Simulation summary

When Eu2Ag2Al [Immm] is calculated with SevenNet-0 (machine-learned potential), the lowest optical phonon frequency at Γ (imaginary shown as negative) is 59.06 cm⁻¹.
We ran HSE12 on AgAlSiSe4 [I-4] and found that its lowest optical phonon frequency at Γ (imaginary shown as negative) is 51.48 cm⁻¹.
When MgCdHgS3 [P3m1] is calculated with PBEsol, the lowest optical phonon frequency at Γ (imaginary shown as negative) is 29.18 cm⁻¹.
When NaAgTe [Cmme] is calculated with MACE-MPA-0 (machine-learned potential) (remark: doubtful: it relaxed to a cell whose proportions differ from the given one's by over 8%), the lowest optical phonon frequency at Γ (imaginary shown as negative) is 34.34 cm⁻¹.
When Ti2AlN MAX phase (+2% strain applied along the [1-100] axis) is calculated with r2SCAN, the lowest optical phonon frequency at Γ (imaginary shown as negative) is 107.9 cm⁻¹.
We ran r2SCAN on Au3Ag4 [Immm] and found that its lowest optical phonon frequency at Γ (imaginary shown as negative) is 34.69 cm⁻¹.
When NbMoN2 [Pnnm] is calculated with PET-MAD-S 1.6 (machine-learned potential), the lowest optical phonon frequency at Γ (imaginary shown as negative) is -206.5 cm⁻¹.
When GaNbO4 [C2/m] (-1.5% biaxial strain in the (001) plane) is calculated with PBEsol, the lowest optical phonon frequency at Γ (imaginary shown as negative) is 112.8 cm⁻¹, the ε_∞ (isotropic average) is 4.544 and the polarization-averaged long-wavelength refractive index is 2.132.
We ran PBEsol on CdGe4Te5 [I4/mmm] (using the CdSn4Te5 cell parameters) and found that its lowest optical phonon frequency at Γ (imaginary shown as negative) is -107.1 cm⁻¹.
When YInAl2N4 [I-4] ((001)-plane biaxial strain: +4.5%, cell clamped out of plane) is calculated with PET-OMAD-S+D3(BJ) (machine-learned potential), the lowest optical phonon frequency at Γ (imaginary shown as negative) is 150.5 cm⁻¹.
When MnGaSn [I4mm] is calculated with MACE-MPA-0 (machine-learned potential) (remark: not the ground state; doubtful: it relaxed to a cell whose proportions differ from the given one's by over 8%), the lowest optical phonon frequency at Γ (imaginary shown as negative) is 70.15 cm⁻¹.
When CuBiTiS4 [Imma] (on the lattice of CuBiHfS4) is calculated with r2SCAN, the lowest optical phonon frequency at Γ (imaginary shown as negative) is -80.09 cm⁻¹.
We ran PBEsol on CdY2Ag [P4/mmm] (on the lattice of MgY2Ag) and found that its lowest optical phonon frequency at Γ (imaginary shown as negative) is 75.00 cm⁻¹.
When Mn2Ga2Ge [P-3m1] is calculated with PBEsol, the lowest optical phonon frequency at Γ (imaginary shown as negative) is 73.37 cm⁻¹.
We ran MACE-MPA-0 (machine-learned potential) on Ta2MoAu [Fm-3m] and found that its lowest optical phonon frequency at Γ (imaginary shown as negative) is 125.8 cm⁻¹.
When Li2CdGeSe4 [I-42m] is calculated with PET-OMat-S (machine-learned potential), the lowest optical phonon frequency at Γ (imaginary shown as negative) is -117.8 cm⁻¹.